DFT results

Formula, Symmetry, System, Theory, Remark, Enthalpy of formation [eV atom⁻¹]
HfSnSe2Te2, Cm, -, LDA, doubtful: it includes the strain energy of another functional's geometry, -0.6
AgTi7, Fm-3m, -, PET-OMAD-S (machine-learned potential), -, 0.1
RhNiSi3Ge, Pm, -, optPBE-vdW, doubtful: it includes the strain energy of another functional's geometry, -0.3
C6H12Cl2HgN4O3, P-1, -, BEEF-vdW, doubtful: it includes the strain energy of another functional's geometry, -0.4
Ag2ScInS4, P2221, -, MACE-MPA-0 (machine-learned potential), -, -0.8
Co8BC3, C2/m, ferromagnetic, r2SCAN, doubtful, 0.2
SrPdSn4, Cmcm, -, PBEsol, -, -0.5
Ti6CuTe2, P-62m, -, r2SCAN+SOC, doubtful: it includes the strain energy of another functional's geometry, -0.4
Al4Se4BrClI2, P1, -, r2SCAN+D3(BJ), -, -1.1
MoPtTi, Cmmm, -, PBEsol, -, -0.4
Mg3Ag2P2Te, P4/mmm, -, r2SCAN, -, -0.4
Ca2Ir2Pb, Immm, -, PBEsol, -, -0.3
CoPtRu2Si5, P3m1, -, r2SCAN, -, -0.3
TaMo2, Fd-3m, -, PET-OMat-S (machine-learned potential), -, 0.0
Co6ZrSi4, P-6m2, -, RPA@r2SCAN, doubtful: it includes the strain energy of another functional's geometry, -0.5
W3GaC2, P63/mmc, -, HSE06, doubtful: it includes the strain energy of another functional's geometry, 0.2
CrNiGe, P63/mmc, -, mBEEF, not the ground state; doubtful, -0.2
Au4CoSn2S7, C2, -, PBEsol, not the ground state, -0.1
LaPd2Al2, P4/nmm, -, SCAN, doubtful: it includes the strain energy of another functional's geometry, -1.0
orthorhombic URe2, -, -, OFR2, doubtful: it includes the strain energy of another functional's geometry, 0.0
TiRu5Al4, P4/mmm, -, HSE06, doubtful: it includes the strain energy of another functional's geometry, -0.9
Sc2YAlN4, Cm, -, PBEsol, -, -1.7
WNb2S2Se2Te2, P3m1, -, r2SCAN+rVV10, -, -0.7
Ti8Fe2InGa5, I4/mmm, -, PET-OMat-S (machine-learned potential), -, -0.4